Simulation summary

Compound & Symmetry & System & Theory & Result \\
\hline
tetragonal TiCoAl5 & P4/mmm & - & PBEsol+DMFT & largest lasting magnetic moment of any d shell in the paramagnetic regime 0.136 Bohr magnetons; largest instantaneous d-shell moment m_inst 1.658 Bohr magnetons; quasiparticle mass enhancement factor m*/m_b 1.151 \\
tetragonal Zr2Pd9Al & P4/mmm & point defect Sc_Zr, substituted fraction x = 1/4 & DFT-r2SCAN & lattice parameter a 3.970 Å; unit-cell edge length c 11.77 Å; average bond length at the dopant site (12 nearest neighbors) 2.816 Å; change in average atomic volume -0.288 % \\